crystal	space group	case	method	remark	result
low quartz (SiO2)	-	under biaxial strain of +1.2% in the (0001) plane	PBE	-	elastic strain energy 0.966 meV atom⁻¹; ⟨σ∥⟩ (tension positive) 0.960 GPa
MgZnO2	R-3m	+3% biaxial strain in the (0001) plane	r2SCAN+D3(BJ)	-	elastic strain energy 19.00 meV atom⁻¹; ⟨σ∥⟩ (tension positive) 10.56 GPa
alpha-Ta2C	P-3m1	under uniaxial strain of +3% in the [0001] direction	MACE-MPA-0 (machine-learned potential)	-	elastic strain energy 15.10 meV atom⁻¹; applied uniaxial stress (σ > 0 for tension) 11.33 GPa
GaAlP2	P-4m2	ε_biax = +3.6% in the (110) plane, all other strains zero	PET-OMAD-S (machine-learned potential)	-	elastic strain energy 27.49 meV atom⁻¹; ⟨σ∥⟩ (tension positive) 5.615 GPa
InAlN2	P3m1	ε_biax = -3.6% in the (10-10) plane, all other strains zero	PBE	-	elastic strain energy 42.68 meV atom⁻¹; ⟨σ∥⟩ (tension positive) -15.31 GPa
bcc Mo	-	+1.5% shear, axes [110] and [001]	PET-OMAD-S (machine-learned potential)	-	elastic strain energy 0.847 meV atom⁻¹; shearing stress 1.155 GPa
delafossite CuGaO2	-	under uniaxial strain of +1.2% in the [0001] direction	PBEsol	-	elastic strain energy 2.016 meV atom⁻¹; applied uniaxial stress (σ > 0 for tension) 5.066 GPa
GaAlSb2	P-4m2	ε_biax = +2.4% in the (001) plane, all other strains zero	PBEsol	-	elastic strain energy 10.88 meV atom⁻¹; ⟨σ∥⟩ (tension positive) 2.609 GPa
B32 LiZn	-	+1.8% shear, axes [001] and [110]	PET-MAD-S 1.6 (machine-learned potential)	-	elastic strain energy 0.615 meV atom⁻¹; shearing stress 0.757 GPa
MgGeN2	P3m1	under biaxial strain of -3% in the (0001) plane	PBE+D3	-	elastic strain energy 23.25 meV atom⁻¹; ⟨σ∥⟩ (tension positive) -10.61 GPa
rock salt HfC	-	under biaxial strain of +0.5% in the (110) plane	PET-OMat-S (machine-learned potential)	-	elastic strain energy 0.937 meV atom⁻¹; ⟨σ∥⟩ (tension positive) 2.420 GPa
CuAu-ordered Ga2PAs	-	under biaxial strain of -3% in the (001) plane	r2SCAN	-	elastic strain energy 17.89 meV atom⁻¹; ⟨σ∥⟩ (tension positive) -4.569 GPa
wurtzite AlN	-	under uniaxial strain of -1.2% in the [1-100] direction	MEAM (force field)	-	elastic strain energy 0.865 meV atom⁻¹; applied uniaxial stress (σ > 0 for tension) -2.197 GPa
LaIn3	Pm-3m	uniaxially strained by +4.5% along [110], zero transverse strain	PBEsol	doubtful	elastic strain energy 15.53 meV atom⁻¹
C	R-3m	-2.4% biaxial strain in the (0001) plane	rev-vdW-DF2	-	elastic strain energy 43.12 meV atom⁻¹; ⟨σ∥⟩ (tension positive) -33.20 GPa
LiNO3	R-3c	ε_biax = +2.4% in the (0001) plane, all other strains zero	PBEsol	-	elastic strain energy 3.025 meV atom⁻¹; ⟨σ∥⟩ (tension positive) 2.789 GPa
antifluorite Na2Se	Fm-3m	+1% biaxial strain in the (111) plane	PET-OMAD-S (machine-learned potential)	-	elastic strain energy 0.733 meV atom⁻¹; ⟨σ∥⟩ (tension positive) 0.443 GPa
MgCNi3	Pm-3m	ε_biax = -3% in the (001) plane, all other strains zero	MACE-MPA-0 (machine-learned potential)	-	elastic strain energy 27.44 meV atom⁻¹; ⟨σ∥⟩ (tension positive) -14.20 GPa
Cu	Fm-3m	under biaxial strain of -1.5% in the (001) plane	GFN1-xTB (tight binding)	-	elastic strain energy 0.821 meV atom⁻¹; ⟨σ∥⟩ (tension positive) -0.737 GPa
ZnTe	F-43m	under biaxial strain of +1% in the (111) plane	CHGNet 0.3.0 (machine-learned potential)	-	elastic strain energy 0.913 meV atom⁻¹; ⟨σ∥⟩ (tension positive) 0.486 GPa
T2-MgAl2C2	-	under uniaxial strain of -1% in the [11-20] direction	PBE	-	elastic strain energy 0.920 meV atom⁻¹; applied uniaxial stress (σ > 0 for tension) -2.498 GPa
TiP-type ZrAs	-	under biaxial strain of +2.4% in the (0001) plane	MACE-MPA-0 (machine-learned potential)	-	elastic strain energy 11.22 meV atom⁻¹; ⟨σ∥⟩ (tension positive) 3.521 GPa
2H-SiC	P63mc	-1.5% biaxial strain in the (0001) plane	EDIP (force field)	-	elastic strain energy 7.667 meV atom⁻¹; ⟨σ∥⟩ (tension positive) -8.008 GPa
cubic AlP	-	under biaxial strain of -1.2% in the (001) plane	GFN1-xTB (tight binding)	-	elastic strain energy 1.982 meV atom⁻¹; ⟨σ∥⟩ (tension positive) -1.270 GPa